DFT results

PBEsol gives orthorhombic Cd2 Cs2 K1 Mg2 Rb1 Sb4 in Fmm2 a mixing energy relative to CsRbMgCdSb2 and CsKMgCdSb2 in the Pmm2 structure of -0.066 meV/atom.